Calculated properties

| Compound | Symmetry | System | Method | Remark | Result | expt. |
|---|---|---|---|---|---|---|
| Mo3Ir2Cu3 | R32, #155 | - | r2SCAN | - | density of states within about 0.2 eV of the Fermi level 0.682 states/eV per atom | - |
| TlTaF8 | Amm2, #38 | - | HSE06 | - | volume 14.0 Å³ per atom | - |
| GeBi2Te4 | I-4m2, #119 | - | r2SCAN+rVV10 | - | energy of formation -0.06 eV per atom | GeBi2Te4 (R-3m): formation enthalpy = -114 kJ/mol, or -0.169 eV/atom |
| Ru2Pt7 | P-31m, #162 | - | r2SCAN | - | lattice constant a 4.791 Å; lattice constant c 6.740 Å; density 19.43 g/cm³; mean distance to the nearest neighbour 2.721 Å | - |
| Cd2Ge3O8 | C2/m | - | MACE-MPA-0 (machine-learned potential) | without LO-TO splitting | top optical phonon 673 cm⁻¹ | - |
| NiRu7 | P-6m2 | -1% biaxial strain in the (10-10) plane | r2SCAN | - | density of states within about 0.2 eV of the Fermi level 1.073 states/eV per atom; energy relative to the unstrained cell 5.523 meV/atom; mean in-plane stress, positive in tension -6.449 GPa | - |
| C8H6Te2 | P21/c | - | evGW@r2SCAN | - | theoretical smallest direct gap 4.046 eV | - |
| InGaAlSb3 | Cm, #8 | +1.5% uniaxial strain along [001] | HSE06 | - | theoretical smallest direct gap 0.956 eV; energy relative to the unstrained cell 1.226 meV/atom; uniaxial stress, positive in tension 0.862 GPa | - |
| AlSCl | R3m, #160 | +1.6% uniaxial strain along [11-20], other dimensions held | DD-r2SCANH | - | theoretical smallest direct gap 6.364 eV; median energy of the optical transitions 10.66 eV | - |
| TaNb2MoS8 | P-6m2, #187 | - | rev-vdW-DF2 | - | volume 19.0 Å³ per atom | - |
| Ir3RuCu2 | P4mm | on the lattice of Ir3NiCu2 | r2SCAN | - | mean distance to the nearest neighbour 2.552 Å; mean distance from the Ru site to its 12 nearest neighbours 2.675 Å | - |
| Sn3Cl8 | P2_1/c, #14 | - | r2SCAN+rVV10 | - | shear modulus (Hill average) 8.63 GPa; Young's modulus (Hill average) 22.30 GPa; Poisson's ratio (Hill average) 0.292 | - |